Simulation summary

According to a mean-field microkinetic model on optB88-vdW//rev-vdW-DF2 (worse than guessing on published processes), thermal ALD of NiAl on Al-terminated NiAl(100) using Ni(CH2CHCH2)Cp, Al(CH₃)₃ and H₂ dosed in that order (doses: 10 Pa for 2 s then 100 Pa for 10 s then 100 Pa for 10 s, with 5 s purges) (remark: this model missed its lab check; growth from the precursor alone may be false; the precursor already loosens a ligand as it lands; the model has no sink for the precursor's carbon, so any that stays limits growth; saturation is unsure, as dense layers rebuild the surface; no growth of NiAl, with solid C favoured; that may be false, as this functional puts deposition too far uphill; not yet steady; deposition starts late, within 200 more cycles) has a net growth per cycle of aluminum at a deposition temperature of 300 °C of 0.13 atoms/nm² and a net growth per cycle of nickel at a deposition temperature of 300 °C of 0.084 atoms/nm².